Relaxed structures from a DFT study of Al on Si's site at the C core of the 90° Shockley partial in SiC (F-43m)

They can include metastable forms and reference structures, such as a clean host or a free molecule. Learned potentials proposed many of the starting structures, and made any amorphous part.

The defect in the dipole's cell (AlC288Si287, charge -1), relaxed in r2SCAN:
576
Lattice="15.0888 -15.1411 0.0158 16.9147 15.1411 -0.0209 0 0 12.3218" pbc="T T T"
C 8.443 -7.879 0.014
C 15.646 -5.363 0.004
C 20.929 -5.382 0.005
Si 22.703 -4.785 0.021
Si 6.6 -4.692 0.01
Si 17.434 -4.733 0.002
C 22.756 -2.902 0.023
C 27.849 -2.921 0.009
C 6.524 -2.8 0.005
C 17.54 -2.845 0
Si 2.874 -2.194 0.011
Si 14.034 -2.197 0.001
C 2.615 -0.306 0.032
C 14.292 -0.314 0.003
Si 0.81 0.322 0.004
Si 6.049 0.363 0.015
C 16.27 2.211 0
C 27.295 2.157 0.016
Si 18.074 2.841 -0.005
Si 29.052 2.829 -0.002
Si 12.823 2.898 -0.001
C 18.153 4.733 0
C 23.551 4.681 0.023
C 12.867 4.763 0.004
Si 25.35 5.326 -0.002
Si 14.631 5.376 0.002
Si 19.956 5.351 -0.001
C 9.341 7.24 -0.004
C 14.637 7.254 0.005
C 19.967 7.254 0.002
Si 11.106 7.851 0.018
Si 16.403 7.887 -0.001
Si 21.756 7.894 0.006
C 11.084 9.712 0.047
C 16.364 9.774 -0.004
C 21.729 9.797 -0.002
Si 12.829 10.354 0.006
Si 18.128 10.409 -0.008
C 18.031 12.299 -0.015
Si 14.472 12.907 -0.017
Si 10.913 0.501 0.137
Si 23.566 2.744 0.061
Si 24.528 -2.325 0.174
C 25.062 -0.512 0.617
Si 8.813 0.505 1.164
C 26.596 -0.499 1.321
C 9.409 -2.731 1.447
C 13.063 -12.935 1.55
C 14.741 -10.405 1.548
C 20.032 -10.366 1.529
Si 11.13 -9.806 1.549
Si 16.507 -9.77 1.546
C 11.131 -7.886 1.545
C 16.493 -7.884 1.544
C 21.777 -7.883 1.537
Si 12.929 -7.254 1.546
Si 23.548 -7.294 1.549
Si 18.263 -7.25 1.543
C 12.967 -5.352 1.546
C 18.294 -5.369 1.542
C 7.55 -5.295 1.546
Si 20.07 -4.752 1.544
Si 9.367 -4.661 1.506
Si 14.773 -4.729 1.545
C 20.152 -2.869 1.539
C 14.88 -2.837 1.547
Si 11.338 -2.151 1.525
Si 16.698 -2.204 1.538
C 22.174 -0.382 1.487
C 16.936 -0.318 1.525
Si 18.764 0.312 1.496
Si 30.176 0.312 1.512
C 3.262 2.23 1.532
C 13.644 2.219 1.541
C 18.959 2.199 1.527
C 8.447 2.319 1.464
Si 26.272 2.722 1.55
Si 15.423 2.849 1.541
Si 20.801 2.803 1.527
Si 4.982 2.905 1.515
Si 10.199 2.946 1.523
C 15.495 4.736 1.542
C 20.848 4.709 1.54
C 26.245 4.665 1.537
C 10.22 4.794 1.537
Si 6.697 5.402 1.506
Si 11.99 5.38 1.543
Si 17.278 5.367 1.539
C 17.291 7.259 1.54
C 22.667 7.254 1.547
Si 13.749 7.872 1.546
Si 19.073 7.89 1.539
C 13.715 9.747 1.549
C 19.041 9.788 1.536
Si 15.464 10.394 1.536
Si 20.82 10.434 1.535
C 15.373 12.279 1.524
Si 17.11 12.93 1.523
C 16.89 14.821 1.519
Si 14.818 -12.295 1.551
Si 7.545 -7.232 1.556
C 23.544 -5.448 1.558
Si 25.295 -4.841 1.626
C 3.824 -2.809 1.556
Si 21.928 -2.27 1.552
Si 26.968 -2.333 1.557
Si 5.609 -2.142 1.567
C 5.336 -0.255 1.612
C 11.756 -0.299 1.588
Si 3.48 0.345 1.563
Si 13.5 0.328 1.558
Si 22.658 5.324 1.56
C 11.99 7.241 1.555
C 25.268 -3.003 1.718
C 24.385 2.104 1.669
Si 23.925 0.232 1.871
C 9.091 -0.276 2.892
Si 8.6 -2.103 3.02
C 29.282 -0.337 3.011
Si 21.345 0.27 3.017
Si 27.403 0.263 2.964
Si 7.577 2.947 3.013
C 7.58 4.801 3.041
C 15.72 -12.925 3.089
Si 17.466 -12.285 3.092
C 12.053 -10.422 3.087
C 17.397 -10.401 3.086
Si 13.834 -9.783 3.086
Si 19.15 -9.76 3.08
C 8.443 -7.883 3.094
C 13.825 -7.886 3.085
C 19.133 -7.888 3.081
Si 15.608 -7.256 3.084
Si 20.897 -7.273 3.079
Si 10.236 -7.232 3.082
C 15.647 -5.366 3.083
C 20.905 -5.417 3.084
C 10.257 -5.301 3.069
Si 22.672 -4.846 3.091
Si 12.081 -4.704 3.085
Si 17.433 -4.734 3.082
Si 6.652 -4.637 3.092
C 22.678 -3.022 3.089
C 27.852 -2.907 3.104
C 12.165 -2.805 3.095
C 17.537 -2.848 3.079
C 6.645 -2.666 3.091
Si 2.866 -2.196 3.088
Si 14.025 -2.191 3.089
Si 19.329 -2.222 3.076
C 2.624 -0.305 3.087
C 14.296 -0.308 3.11
C 19.548 -0.335 3.055
Si 0.823 0.324 3.071
Si 10.863 0.347 3.09
Si 16.105 0.324 3.084
C 11.013 2.237 3.058
C 16.283 2.211 3.077
C 21.658 2.157 3.095
C 27.249 2.162 3.065
C 5.822 2.353 3.067
Si 18.089 2.84 3.072
Si 29.035 2.818 3.06
Si 12.788 2.854 3.075
C 12.846 4.734 3.082
C 18.16 4.735 3.077
C 23.546 4.682 3.126
Si 25.352 5.325 3.085
Si 9.343 5.399 3.072
Si 14.62 5.362 3.081
Si 19.961 5.356 3.08
C 14.63 7.243 3.085
C 9.34 7.25 3.081
C 19.977 7.265 3.078
Si 11.109 7.844 3.102
Si 16.398 7.882 3.08
Si 21.773 7.904 3.083
C 11.094 9.694 3.129
C 16.36 9.77 3.077
C 21.762 9.832 3.074
Si 12.829 10.356 3.095
Si 18.125 10.406 3.073
C 18.026 12.296 3.064
Si 14.466 12.916 3.056
Si 6.013 0.502 3.215
Si 23.538 2.755 3.188
Si 24.359 -2.35 3.268
C 23.846 -0.518 3.732
Si 8.105 0.511 4.248
C 22.305 -0.504 4.404
C 26.736 -0.384 4.547
C 8.437 2.321 4.548
C 13.044 -12.938 4.621
Si 14.81 -12.301 4.627
C 14.736 -10.409 4.628
C 20.03 -10.363 4.629
Si 11.148 -9.783 4.629
Si 16.504 -9.774 4.626
C 11.141 -7.872 4.622
C 16.49 -7.887 4.625
C 21.779 -7.881 4.62
Si 18.26 -7.254 4.621
Si 23.548 -7.284 4.637
Si 7.543 -7.233 4.636
Si 12.935 -7.249 4.624
C 12.972 -5.352 4.621
C 18.289 -5.376 4.623
C 23.546 -5.431 4.644
C 7.549 -5.298 4.631
Si 20.063 -4.766 4.622
Si 9.364 -4.663 4.622
Si 14.776 -4.73 4.623
C 20.137 -2.894 4.62
C 3.806 -2.828 4.622
C 14.886 -2.841 4.623
C 9.402 -2.733 4.618
Si 21.91 -2.328 4.611
Si 26.96 -2.273 4.633
Si 11.295 -2.154 4.65
Si 16.7 -2.204 4.62
Si 5.574 -2.143 4.627
C 16.939 -0.319 4.62
Si 3.417 0.336 4.646
Si 13.435 0.34 4.646
Si 18.745 0.316 4.602
Si 30.153 0.31 4.571
C 3.255 2.23 4.622
C 13.632 2.221 4.618
C 18.947 2.205 4.615
Si 15.42 2.846 4.614
Si 20.78 2.818 4.624
Si 26.34 2.804 4.637
Si 4.978 2.91 4.619
Si 10.193 2.901 4.597
C 15.493 4.734 4.62
C 20.841 4.72 4.625
C 26.281 4.712 4.62
C 10.216 4.766 4.608
Si 6.699 5.401 4.592
Si 11.985 5.369 4.625
Si 17.277 5.364 4.618
C 11.988 7.233 4.638
C 17.29 7.256 4.619
C 22.664 7.262 4.628
Si 13.749 7.866 4.627
Si 19.072 7.885 4.619
C 13.718 9.739 4.628
C 19.037 9.781 4.612
Si 15.463 10.396 4.616
Si 20.815 10.424 4.612
C 15.371 12.285 4.603
Si 17.11 12.932 4.602
C 16.89 14.824 4.584
Si 25.303 -4.829 4.683
C 25.281 -2.981 4.739
C 5.162 -0.28 4.681
C 11.573 -0.269 4.693
C 24.559 2.143 4.729
Si 22.651 5.338 4.651
Si 24.988 0.26 4.955
C 7.825 -0.282 5.959
C 10.272 -5.326 6.149
Si 8.319 -2.136 6.092
C 19.632 -0.339 6.102
C 29.362 -0.34 6.126
Si 21.517 0.263 6.053
Si 27.565 0.266 6.082
C 21.69 2.157 6.138
C 5.874 2.258 6.144
Si 7.588 2.934 6.101
C 7.579 4.79 6.127
Si 9.345 5.386 6.147
C 18.031 12.299 6.146
Si 14.47 12.908 6.144
C 15.71 -12.926 6.17
Si 17.458 -12.284 6.172
C 12.056 -10.414 6.17
C 17.395 -10.397 6.167
Si 13.835 -9.779 6.169
Si 19.148 -9.742 6.162
C 8.443 -7.878 6.176
C 13.825 -7.882 6.166
C 19.138 -7.869 6.162
Si 15.608 -7.254 6.166
Si 20.908 -7.254 6.161
Si 10.24 -7.241 6.164
C 15.646 -5.363 6.165
C 20.929 -5.383 6.166
Si 22.702 -4.786 6.183
Si 6.6 -4.692 6.17
Si 12.09 -4.715 6.161
Si 17.434 -4.733 6.163
C 22.755 -2.904 6.184
C 27.847 -2.919 6.169
C 6.524 -2.799 6.165
C 12.195 -2.823 6.16
C 17.539 -2.845 6.161
Si 2.874 -2.194 6.171
Si 14.033 -2.197 6.162
Si 19.34 -2.219 6.153
C 2.615 -0.306 6.193
C 14.291 -0.314 6.162
Si 0.809 0.322 6.165
Si 16.091 0.323 6.15
Si 6.049 0.363 6.176
C 16.269 2.211 6.154
C 27.278 2.158 6.162
C 11.07 2.346 6.152
Si 23.561 2.749 6.235
Si 18.073 2.841 6.152
Si 29.043 2.829 6.153
Si 12.823 2.897 6.159
C 18.153 4.734 6.159
C 23.55 4.686 6.188
C 12.867 4.763 6.165
Si 25.35 5.329 6.168
Si 14.631 5.376 6.163
Si 19.955 5.352 6.167
C 9.341 7.24 6.157
C 14.637 7.254 6.166
C 19.967 7.255 6.161
Si 11.106 7.85 6.18
Si 16.403 7.887 6.16
Si 21.757 7.894 6.165
C 11.083 9.712 6.208
C 16.364 9.774 6.157
C 21.729 9.798 6.153
Si 12.828 10.354 6.167
Si 18.128 10.409 6.153
Si 24.527 -2.327 6.331
Si 10.913 0.501 6.297
C 25.057 -0.516 6.761
Si 8.813 0.506 7.325
C 26.591 -0.498 7.476
C 9.411 -2.728 7.608
C 8.448 2.319 7.625
C 13.054 -12.935 7.707
Si 14.812 -12.296 7.711
C 14.739 -10.406 7.709
C 20.031 -10.366 7.69
Si 11.124 -9.807 7.712
Si 16.505 -9.771 7.707
C 11.132 -7.884 7.707
C 16.492 -7.884 7.705
C 21.777 -7.883 7.697
Si 12.928 -7.254 7.707
Si 23.548 -7.293 7.71
Si 7.545 -7.226 7.72
Si 18.263 -7.25 7.704
C 12.967 -5.351 7.707
C 18.294 -5.369 7.703
C 23.544 -5.447 7.719
C 7.551 -5.289 7.706
Si 20.07 -4.752 7.705
Si 9.368 -4.658 7.668
Si 14.772 -4.73 7.706
C 20.152 -2.87 7.7
C 3.824 -2.809 7.715
C 14.878 -2.837 7.707
Si 21.929 -2.265 7.714
Si 26.965 -2.329 7.716
Si 11.338 -2.15 7.686
Si 16.696 -2.204 7.699
Si 5.61 -2.142 7.728
C 22.175 -0.382 7.651
C 11.756 -0.298 7.749
C 16.93 -0.32 7.685
Si 3.48 0.345 7.724
Si 13.5 0.328 7.718
Si 18.757 0.311 7.659
Si 30.171 0.312 7.673
C 3.261 2.23 7.693
C 13.645 2.219 7.7
C 18.939 2.199 7.678
Si 26.25 2.714 7.709
Si 15.424 2.849 7.7
Si 20.783 2.794 7.702
Si 4.982 2.905 7.676
Si 10.2 2.946 7.684
C 15.495 4.736 7.702
C 20.848 4.71 7.702
C 26.244 4.668 7.699
C 10.22 4.794 7.698
Si 22.664 5.34 7.737
Si 6.697 5.402 7.667
Si 11.991 5.38 7.705
Si 17.278 5.366 7.701
C 11.99 7.241 7.717
C 17.292 7.259 7.701
C 22.663 7.272 7.7
Si 13.75 7.872 7.708
Si 19.074 7.89 7.7
C 13.715 9.748 7.71
C 19.041 9.788 7.696
Si 15.464 10.395 7.697
Si 20.821 10.434 7.695
C 15.371 12.28 7.685
Si 17.109 12.931 7.684
C 16.887 14.822 7.679
Si 25.293 -4.838 7.787
C 5.336 -0.254 7.773
C 24.428 2.084 7.758
C 25.265 -2.999 7.878
Si 23.931 0.257 8.021
C 9.092 -0.275 9.053
Si 27.396 0.267 9.128
C 15.716 -12.926 9.249
C 12.051 -10.422 9.248
C 17.396 -10.401 9.247
Si 13.831 -9.784 9.247
Si 19.15 -9.76 9.241
C 13.824 -7.887 9.246
C 19.133 -7.888 9.242
Si 15.607 -7.257 9.245
Si 20.897 -7.273 9.24
Si 10.237 -7.225 9.243
C 15.646 -5.367 9.244
C 20.906 -5.417 9.245
C 10.261 -5.295 9.23
Si 12.082 -4.701 9.246
Si 17.432 -4.736 9.243
C 22.679 -3.019 9.25
C 17.533 -2.852 9.24
Si 2.866 -2.196 9.249
Si 19.324 -2.225 9.236
Si 8.601 -2.102 9.181
C 2.623 -0.305 9.247
C 19.534 -0.348 9.215
C 29.279 -0.338 9.173
Si 0.821 0.324 9.231
Si 16.103 0.323 9.246
Si 21.326 0.275 9.176
C 21.567 2.124 9.248
C 11.014 2.237 9.219
C 16.279 2.21 9.238
C 27.244 2.162 9.227
C 5.822 2.353 9.228
Si 18.084 2.838 9.233
Si 29.026 2.817 9.221
Si 7.578 2.947 9.174
Si 12.789 2.854 9.236
C 12.847 4.734 9.243
C 18.159 4.734 9.238
C 7.58 4.801 9.202
Si 25.338 5.338 9.245
Si 9.343 5.399 9.233
Si 14.62 5.361 9.242
Si 19.963 5.354 9.241
C 14.63 7.243 9.245
C 9.34 7.251 9.243
C 19.978 7.266 9.239
Si 16.399 7.881 9.241
Si 21.774 7.909 9.244
C 16.361 9.769 9.237
C 21.762 9.837 9.235
Si 18.125 10.406 9.234
C 18.026 12.296 9.225
Si 14.465 12.917 9.217
Si 17.464 -12.285 9.252
C 8.452 -7.865 9.255
Si 22.672 -4.843 9.252
Si 6.653 -4.634 9.253
C 27.85 -2.906 9.264
C 12.166 -2.803 9.256
C 6.646 -2.664 9.252
Si 14.024 -2.191 9.25
C 14.294 -0.308 9.271
Si 10.864 0.347 9.251
C 23.549 4.774 9.281
Si 11.109 7.846 9.263
C 11.093 9.696 9.291
Si 12.828 10.358 9.255
Si 24.359 -2.339 9.43
Si 6.013 0.502 9.375
Al 23.528 2.756 9.369
C 23.85 -0.509 9.897
Si 8.105 0.511 10.409
C 22.303 -0.501 10.561
C 26.739 -0.386 10.716
Si 30.152 0.309 10.731
C 8.438 2.321 10.709
C 16.89 14.824 10.745
C 13.042 -12.939 10.783
Si 14.808 -12.301 10.787
C 14.736 -10.409 10.788
C 20.03 -10.363 10.79
Si 11.144 -9.784 10.788
Si 16.503 -9.774 10.787
C 11.142 -7.872 10.782
C 16.49 -7.887 10.786
C 21.779 -7.88 10.781
Si 18.26 -7.254 10.782
Si 23.548 -7.283 10.798
Si 7.543 -7.228 10.795
Si 12.934 -7.249 10.785
C 12.973 -5.351 10.781
C 18.289 -5.376 10.784
C 23.546 -5.43 10.805
C 7.55 -5.293 10.793
Si 20.063 -4.765 10.783
Si 25.303 -4.825 10.844
Si 9.365 -4.661 10.782
Si 14.775 -4.73 10.784
C 20.137 -2.894 10.78
C 3.806 -2.828 10.784
C 14.885 -2.841 10.784
C 9.403 -2.731 10.779
Si 21.91 -2.324 10.77
Si 26.962 -2.272 10.795
Si 11.295 -2.153 10.811
Si 16.699 -2.205 10.781
Si 5.574 -2.143 10.788
C 5.161 -0.28 10.842
C 16.934 -0.321 10.782
Si 3.417 0.336 10.807
Si 13.436 0.34 10.807
Si 18.74 0.315 10.761
C 3.254 2.23 10.782
C 13.633 2.221 10.781
C 18.93 2.204 10.784
Si 15.421 2.845 10.778
Si 20.767 2.808 10.767
Si 26.338 2.795 10.814
Si 4.978 2.91 10.78
Si 10.194 2.901 10.758
C 15.493 4.733 10.781
C 20.841 4.719 10.785
C 26.279 4.711 10.78
C 10.216 4.766 10.768
Si 6.699 5.401 10.753
Si 11.985 5.369 10.786
Si 17.278 5.363 10.779
Si 22.657 5.351 10.794
C 11.988 7.233 10.798
C 17.29 7.255 10.78
C 22.66 7.278 10.798
Si 13.749 7.866 10.787
Si 19.073 7.885 10.779
C 13.718 9.739 10.788
C 19.037 9.781 10.774
Si 15.463 10.395 10.776
Si 20.815 10.424 10.774
C 15.371 12.285 10.763
Si 17.11 12.932 10.762
C 25.281 -2.976 10.902
C 11.574 -0.268 10.854
C 24.616 2.108 10.98
Si 24.994 0.264 11.133
C 7.824 -0.282 12.12
Si 21.519 0.264 12.203
Si 27.572 0.264 12.247
C 15.711 -12.926 12.331
Si 17.458 -12.284 12.332
C 12.058 -10.413 12.331
C 17.396 -10.397 12.328
Si 13.836 -9.778 12.33
Si 19.148 -9.742 12.322
C 13.825 -7.882 12.327
C 19.138 -7.869 12.323
Si 15.609 -7.254 12.326
Si 20.908 -7.254 12.322
Si 10.24 -7.242 12.323
C 10.272 -5.326 12.31
Si 12.09 -4.715 12.322
C 12.194 -2.823 12.321
Si 19.34 -2.219 12.312
Si 8.319 -2.136 12.253
C 19.634 -0.339 12.262
C 29.366 -0.342 12.289
Si 16.092 0.323 12.313
C 21.692 2.157 12.294
C 5.874 2.258 12.304
C 11.07 2.346 12.313
Si 7.587 2.934 12.261
C 7.579 4.79 12.287
Si 9.345 5.386 12.307
